Simulation summary

At the DFT-r2SCAN level, Zr5Pb2B8 in P-3m1 shows a theoretical band gap of 0.0 eV.
According to DFT-HSE06, Cd30SnSe22S10 in Cm has a theoretical band gap of 1.4 eV.
According to DFT-HSE06, GaCr2VO6 in C2/c has a theoretical band gap of 2.8 eV.
At the DD-r2SCANH with spin-orbit coupling level, kyawthuite (bismuth antimonate) shows a theoretical band gap of 4.8 eV.
At the DFT-HSE06 level, NaBaV3O9 in P-6c2 shows a theoretical band gap of 4.6 eV.
At the optB86b-vdW level, CuPdTe2 in R3m shows a theoretical band gap of 0.0 eV.
According to DD-r2SCANH with spin-orbit coupling, Zn3BeS4 in R3m has a theoretical band gap of 4.4 eV.
At the DFT-HSE06 level, CaSnF6 in P-31c shows a theoretical band gap of 7.8 eV.